First-principles data

formula, symmetry, case, functional, remark, substitution energy [eV]
C40 chromium disilicide, "P6_222, hexagonal", "Zn_Si center, sublattice concentration 1/18", LDA, doubtful: it includes the strain energy of another functional's geometry, 1.0
ordered In0.25Ga0.25Al0.5P, "P-4m2, tetragonal", "Cd_Al center (site 3 of 3), sublattice concentration 1/8", PET-OMAD-S+D3(BJ) (machine-learned potential), -, 1.7
PtS, P42/m, "Zr substituting for Pt (site 1 of 3), 1 in 16", vdW-DF2, doubtful: it includes the strain energy of another functional's geometry, -2.2
ordered Sn0.25Ge0.75Se2, "C2, monoclinic", "Te_Se center (site 4 of 4), sublattice concentration 1/24", PBEsol, -, 0.4
RhCaN, "P4_2/mmc, tetragonal", "Ir_Rh center, sublattice concentration 1/8", HSE06, -, -0.1
TaTi2ZrN4, "P2/m, monoclinic", "Pb_Zr center, sublattice concentration 1/4", PBEsol, -, 8.1
zinc telluride, -, "Rh_Zn center, sublattice concentration 1/16", rMS-RPBEl, doubtful: it includes the strain energy of another functional's geometry, 1.8
Sn2Mo, "I4/mcm, tetragonal", "Ge_Sn center, sublattice concentration 1/16", MACE-MPA-0 (machine-learned potential), -, 0.3
calcium titanate-type magnesium aluminum oxide, -, "S_O center (next to 2 Al and 2 Mg), sublattice concentration 1/40", PBEsol, -, 5.8
K2HZnSbS4, "P-1, triclinic", "Ba_K center (9-fold site), sublattice concentration 1/8", HSE06, "doubtful: a missing or small moment may come from starting with too little spin, or none", -0.5
tungsten diphosphide, "Cmc2_1, orthorhombic", "Se_W center, sublattice concentration 1/12", mBEEF, doubtful: it includes the strain energy of another functional's geometry, 4.2
CdSe, Fm-3m, "As substituting for Se, 1 in 27", PBEsol, -, 1.6
AlGa2PAs2, "C2, monoclinic", "Si_Al center, sublattice concentration 1/6", PBEsol, doubtful, 1.5
AgPt5Si, "P4/mmm, tetragonal", "Ga_Si center, sublattice concentration 1/4", r2SCAN, -, 1.1
Cu2ZnSnS4, I-4, "Se substituting for Zn, 1 in 4", r2SCAN, -, 3.7
V2TaC2, "R-3m, rhombohedral", "Mn_V center, sublattice concentration 1/14", MACE-MPA-0 (machine-learned potential), -, 0.9